First-principles data

[harmonic transition-state theory on optB88-vdW//rev-vdW-DF2] CO* → C* + O* on I-precovered Mo(110) (6.2 I atoms/nm²), 1.12 nm² of surface per periodic cell (remark: the same calculation in rev-vdW-DF2 missed its lab check on clean surfaces' barriers; the barrier may be too high, as the path starts above the reactants' lowest state; any barrier to entering the layer is left out): log10 of the reactive sticking coefficient at 300 °C, neglecting site blocking by the layer = -0.6
[hybrid DFT (HSE06)] wurtzite AlN, (Ge_{Al} + Mg_{Al}) complex, most stable configuration of each charge state (remark: not checked against measurements): charge-state +1 relaxation volume, Fermi level pinned to the valence band edge = 5.8 Å³, trace of the relaxation volume tensor for q = +1, E_F at the CBM = 12.8 Å³, dΔE_f/dε for (001) in-plane biaxial strain (positive in tension), q = +1, ε_F = 0 at the VBM = -59 meV/%, rate of change of the formation energy with uniaxial-stress tensile strain along [100], q = +1, Fermi energy at the valence band edge, lowest value over orientations = -22 meV/%, maximum strain derivative of the defect formation energy over orientations, uniaxial tension along [100], charge state +1, Fermi level at the VBM = -20 meV/%
[DFT (r2SCAN)] bixbyite In2O3, (Hf_{In} + N_{O}) complex, charge 0, C1 symmetry, atom: the defect's N, with 1 Hf and 3 In as neighbours: largest eigenvalue of the on-site force-constant matrix (all other atoms held fixed) = 23.0 eV/Å², on-site IFC (intermediate axis, other atoms fixed) = 14.2 eV/Å², minimum principal value of the onsite force-constant tensor Φ_ii (all other atoms clamped) = 11.5 eV/Å²
[ωB97M-V with measured sublimation enthalpies] the reaction Ru(C6H6)(tmm)(g) + 10 HCHO(g) → Ru(s) + 5 C2H2(g) + 10 CO(g) + 11 H2(g), tmm: trimethylenemethane (remark: this method missed its lab check): ΔH(298 K) of reaction = 9.00 eV